When AgCoF6 in P-1 is calculated with r2SCAN+U+rVV10, the electron DOS effective mass is 10 m_0, the conduction band effective density of states N_c at 300 K is 8.3e+20 cm⁻³, the separation between the lowest conduction band and the next one of the same spin is 0.06 eV, the m_h* is 2.8 m_0, the m*_DOS,h is 4.9 m_0 and the effective density of states in the valence band at 300 K is 2.8e+20 cm⁻³. We ran r2SCAN+rVV10 on OsK2I2Cl4 in C2/m and found that its electron DOS effective mass is 2.6 m_0, its conduction band effective density of states N_c at 300 K is 1.1e+20 cm⁻³, its separation between the lowest conduction band and the next one of the same spin is 0.09 eV, its m_h* is 7.9 m_0, its m*_DOS,h is 9.8 m_0 and its effective density of states in the valence band at 300 K is 7.7e+20 cm⁻³. We ran r2SCAN+rVV10 on CuC10N2H6I4Cl2 in P-1 and found that its electron DOS effective mass is 4.5 m_0, its conduction band effective density of states N_c at 300 K is 2.4e+20 cm⁻³, its separation between the lowest conduction band and the next one of the same spin is 1.57 eV, its energy offset to the CBM of the other spin channel is 1.64 eV, its m_h* is 8.3 m_0 and its m*_DOS,h is 7.0 m_0. We ran r2SCAN+rVV10 on BeRb2Po2 in Ibam and found that its electron DOS effective mass is 0.18 m_0, its conduction band effective density of states N_c at 300 K is 1.9e+18 cm⁻³, its energy difference between the first and second conduction bands is 0.99 eV, its m_h* is 1.5 m_0, its m*_DOS,h is 1.9 m_0 and its effective density of states in the valence band at 300 K is 6.7e+19 cm⁻³. We ran r2SCAN+rVV10 on YbCaK2P2 in P-4m2 and found that its electron DOS effective mass is 0.99 m_0, its conduction band effective density of states N_c at 300 K is 2.5e+19 cm⁻³, its energy difference between the first and second conduction bands is 0.00 eV and its VB1–VB2 splitting is 0.00 eV. When TmYO2CN2 in P3m1 is calculated with r2SCAN, the electron DOS effective mass is 0.77 m_0, the conduction band effective density of states N_c at 300 K is 1.7e+19 cm⁻³, the energy difference between the first and second conduction bands is 1.19 eV, the m_h* is 3.0 m_0, the m*_DOS,h is 8.4 m_0 and the effective density of states in the valence band at 300 K is 6.1e+20 cm⁻³. When SrRuO4 in I41/a is calculated with r2SCAN, the electron DOS effective mass is 5.5 m_0, the conduction band effective density of states N_c at 300 K is 3.3e+20 cm⁻³, the separation between the lowest conduction band and the next one of the same spin is 0.00 eV, the m_h* is 8.9 m_0, the m*_DOS,h is 10 m_0 and the effective density of states in the valence band at 300 K is 8.4e+20 cm⁻³. When RbSeO2F in P21/m is calculated with r2SCAN, the electron DOS effective mass is 4.1 m_0, the conduction band effective density of states N_c at 300 K is 2.1e+20 cm⁻³, the energy difference between the first and second conduction bands is 0.04 eV, the m_h* is 4.5 m_0, the m*_DOS,h is 6.4 m_0 and the effective density of states in the valence band at 300 K is 4.1e+20 cm⁻³. When Cs4SrU3O12 in Im-3m is calculated with r2SCAN, the electron DOS effective mass is 29 m_0, the conduction band effective density of states N_c at 300 K is 4e+21 cm⁻³, the energy difference between the first and second conduction bands is 0.00 eV, the m_h* is 2.3 m_0, the m*_DOS,h is 4.1 m_0 and the effective density of states in the valence band at 300 K is 2.1e+20 cm⁻³. When Sr2N2Cl in C2/c is calculated with r2SCAN, the electron DOS effective mass is 2.1 m_0, the conduction band effective density of states N_c at 300 K is 7.5e+19 cm⁻³, the separation between the lowest conduction band and the next one of the same spin is 0.06 eV, the m_h* is 3.9 m_0, the m*_DOS,h is 6.5 m_0 and the effective density of states in the valence band at 300 K is 4.2e+20 cm⁻³. We ran r2SCAN+rVV10 on LaLiSe2 in R-3m and found that its electron DOS effective mass is 1.3 m_0, its conduction band effective density of states N_c at 300 K is 3.6e+19 cm⁻³, its energy difference between the first and second conduction bands is 1.23 eV, its m_h* is 0.97 m_0, its m*_DOS,h is 2.0 m_0 and its effective density of states in the valence band at 300 K is 7.1e+19 cm⁻³. When C13H11BF2N2O in P-1 is calculated with r2SCAN+rVV10, the electron DOS effective mass is 14 m_0, the conduction band effective density of states N_c at 300 K is 1.3e+21 cm⁻³, the energy difference between the first and second conduction bands is 0.01 eV, the m_h* is 6.0 m_0, the m*_DOS,h is 7.9 m_0 and the effective density of states in the valence band at 300 K is 5.6e+20 cm⁻³. When Gd2CN3Br in Cmmm is calculated with r2SCAN, the electron DOS effective mass is 0.87 m_0, the conduction band effective density of states N_c at 300 K is 2e+19 cm⁻³, the separation between the lowest conduction band and the next one of the same spin is 0.41 eV, the m_h* is 1.5 m_0, the m*_DOS,h is 1.9 m_0 and the effective density of states in the valence band at 300 K is 6.4e+19 cm⁻³. We ran r2SCAN on ZrNbO4 in Cmmm and found that its electron DOS effective mass is 1.1 m_0, its conduction band effective density of states N_c at 300 K is 3e+19 cm⁻³, its separation between the lowest conduction band and the next one of the same spin is 0.13 eV, its m_h* is 1.5 m_0, its m*_DOS,h is 3.6 m_0 and its effective density of states in the valence band at 300 K is 1.7e+20 cm⁻³. We ran r2SCAN+rVV10 on HgCu2SiTe2Se2 in C2 and found that its electron DOS effective mass is 0.071 m_0, its conduction band effective density of states N_c at 300 K is 4.7e+17 cm⁻³, its energy difference between the first and second conduction bands is 1.39 eV, its m_h* is 0.32 m_0, its m*_DOS,h is 0.54 m_0 and its effective density of states in the valence band at 300 K is 9.9e+18 cm⁻³. We ran r2SCAN on GaCsF4 in P4/mmm and found that its electron DOS effective mass is 0.53 m_0, its conduction band effective density of states N_c at 300 K is 9.6e+18 cm⁻³, its energy difference between the first and second conduction bands is 2.02 eV, its m_h* is 3.6 m_0, its m*_DOS,h is 5.5 m_0 and its effective density of states in the valence band at 300 K is 3.2e+20 cm⁻³. We ran r2SCAN+rVV10 on Np3K2RbS8 in Cm and found that its electron DOS effective mass is 5.4 m_0, its conduction band effective density of states N_c at 300 K is 3.1e+20 cm⁻³, its separation between the lowest conduction band and the next one of the same spin is 0.06 eV, its energy offset to the CBM of the other spin channel is 1.03 eV, its m_h* is 6.6 m_0 and its m*_DOS,h is 3.7 m_0. We ran r2SCAN on GeNb2O6 in R3 and found that its electron DOS effective mass is 14 m_0, its conduction band effective density of states N_c at 300 K is 1.3e+21 cm⁻³, its energy difference between the first and second conduction bands is 0.40 eV, its m_h* is 8.7 m_0, its m*_DOS,h is 8.8 m_0 and its effective density of states in the valence band at 300 K is 6.5e+20 cm⁻³. When Pb(N3)Br in Pnma is calculated with r2SCAN, the electron DOS effective mass is 1.7 m_0, the conduction band effective density of states N_c at 300 K is 5.7e+19 cm⁻³, the energy difference between the first and second conduction bands is 0.00 eV, the m_h* is 0.90 m_0, the m*_DOS,h is 1.4 m_0 and the effective density of states in the valence band at 300 K is 4.3e+19 cm⁻³. We ran r2SCAN on LaC2IO6 in C2/c and found that its electron DOS effective mass is 8.3 m_0, its conduction band effective density of states N_c at 300 K is 6e+20 cm⁻³, its energy difference between the first and second conduction bands is 0.06 eV, its m_h* is 7.9 m_0, its m*_DOS,h is 15 m_0 and its effective density of states in the valence band at 300 K is 1.4e+21 cm⁻³. We ran r2SCAN+rVV10 on C36H22F10 in P-1 and found that its electron DOS effective mass is 2.5 m_0, its conduction band effective density of states N_c at 300 K is 1e+20 cm⁻³, its energy difference between the first and second conduction bands is 0.25 eV, its m_h* is 5.5 m_0, its m*_DOS,h is 7.4 m_0 and its effective density of states in the valence band at 300 K is 5e+20 cm⁻³. When V4CoCuO12 in P1 is calculated with r2SCAN+U, the electron DOS effective mass is 9.4 m_0, the conduction band effective density of states N_c at 300 K is 7.2e+20 cm⁻³, the separation between the lowest conduction band and the next one of the same spin is 1.11 eV, the m_h* is 20 m_0, the m*_DOS,h is 12 m_0 and the effective density of states in the valence band at 300 K is 1.1e+21 cm⁻³. When C7H7ClO2S in P21/c is calculated with r2SCAN+rVV10, the electron DOS effective mass is 5.4 m_0, the conduction band effective density of states N_c at 300 K is 3.2e+20 cm⁻³, the energy difference between the first and second conduction bands is 0.00 eV, the m_h* is 12 m_0, the m*_DOS,h is 11 m_0 and the effective density of states in the valence band at 300 K is 8.9e+20 cm⁻³. We ran r2SCAN+rVV10 on CH6N2OS in P21/c and found that its electron DOS effective mass is 2.8 m_0, its conduction band effective density of states N_c at 300 K is 1.2e+20 cm⁻³, its energy difference between the first and second conduction bands is 0.12 eV, its m_h* is 22 m_0, its m*_DOS,h is 26 m_0 and its effective density of states in the valence band at 300 K is 3.3e+21 cm⁻³.